compound	space group	system	functional	density of states within about 0.2 eV of the Fermi level [states/eV per atom]
TaNbVN3	P3m1	+1.5% biaxial strain in the (0001) plane	r²SCAN-L	0.105